DFT results

HgAl2Ga2Sb4Te (Pm)
functional: HSE06
mixing energy relative to HgGa₄Sb₄Te and HgAl₄Sb₄Te in the R3m structure: 2.254 meV per atom